Calculated properties

| crystal | symmetry | system | theory | surface energy [J m-2] |
|---|---|---|---|---|
| (10-10) In<sub>2</sub>Ga<sub>4</sub>As<sub>3</sub>Sb<sub>3</sub> surface | No. 157 | d<sub>slab</sub> = 19.1 Å | GGA-PBEsol | 0.5 |